DFT results

monoclinic MnPdO₄ [C2/m] by r2SCAN+U+rVV10 → mh* (DOS) 2.3 m0, Nv at 300 K 8.6e+19 cm⁻³, E(VB) − E(VB−1) in the spin channel of the valence-band maximum 0.25 eV
monoclinic FeUBr₆ [C2/m] by r2SCAN+U+rVV10 → mh* (DOS) 13 m0, Nv at 300 K 1.2e+21 cm⁻³, E(VB) − E(VB−1) in the spin channel of the valence-band maximum 0.01 eV
triclinic C₂₀H₂₆O₁₆Zn₂ [P1̄] by r2SCAN+rVV10 → mh* (DOS) 6.4 m0, Nv at 300 K 4e+20 cm⁻³, energy separation between the two highest valence bands 0.29 eV
orthorhombic ordered ZrBr₁.₅Cl₀.₅ [Pmn2₁] by r2SCAN+rVV10 → mh* (DOS) 1.7 m0, Nv at 300 K 5.5e+19 cm⁻³, energy separation between the two highest valence bands 0.06 eV
triclinic As₂Te₃O₁₁ [P1̄] by r2SCAN+rVV10 → mh* (DOS) 3.5 m0, Nv at 300 K 1.6e+20 cm⁻³, energy separation between the two highest valence bands 0.03 eV
monoclinic C₂H₂F₃KO₄S [P2₁/c] by r2SCAN+rVV10 → mh* (DOS) 17 m0, Nv at 300 K 1.7e+21 cm⁻³, energy separation between the two highest valence bands 0.00 eV
monoclinic Hg₂O(NO₃) [P2₁/c] by r2SCAN+rVV10 → mh* (DOS) 1.4 m0, Nv at 300 K 4.3e+19 cm⁻³, energy separation between the two highest valence bands 0.25 eV
AgAu2PS4 [I222] by r2SCAN+rVV10 → mh* (DOS) 0.55 m0, Nv at 300 K 1e+19 cm⁻³, energy separation between the two highest valence bands 0.49 eV
monoclinic CdSbS₂Br [C2/m] by r2SCAN → mh* (DOS) 2.5 m0, Nv at 300 K 9.8e+19 cm⁻³, energy separation between the two highest valence bands 0.22 eV
MnTe [P21/m] by r2SCAN+rVV10 → mh* (DOS) 1.7 m0, Nv at 300 K 5.4e+19 cm⁻³, E(VB) − E(VB−1) in the spin channel of the valence-band maximum 0.26 eV
triclinic TbPSe₄ [P1̄] by r2SCAN+rVV10 → mh* (DOS) 3.3 m0, Nv at 300 K 1.5e+20 cm⁻³, energy separation between the two highest valence bands 0.08 eV
monoclinic Sn₂P₂O₇ [C2/c] by r2SCAN+rVV10 → mh* (DOS) 0.78 m0, Nv at 300 K 1.7e+19 cm⁻³, energy separation between the two highest valence bands 0.14 eV
monoclinic Ni₂MnCl₆ [C2/m] by r2SCAN+U+rVV10 → mh* (DOS) 5.1 m0, Nv at 300 K 2.9e+20 cm⁻³, E(VB) − E(VB−1) in the spin channel of the valence-band maximum 0.04 eV
monoclinic Be₂(AsO₄)(OH)·2H₂O [P2₁/c] by r2SCAN+rVV10 → mh* (DOS) 11 m0, Nv at 300 K 8.6e+20 cm⁻³, energy separation between the two highest valence bands 0.00 eV
monoclinic C₄H₆DyFO₆ [C2/m] by r2SCAN+rVV10 → mh* (DOS) 10 m0, Nv at 300 K 8.5e+20 cm⁻³, energy separation between the two highest valence bands 0.01 eV
monoclinic C₁₂H₈FeN₄S₂ [C2/c] by r2SCAN+rVV10 → mh* (DOS) 9.5 m0, Nv at 300 K 7.3e+20 cm⁻³, energy separation between the two highest valence bands 0.00 eV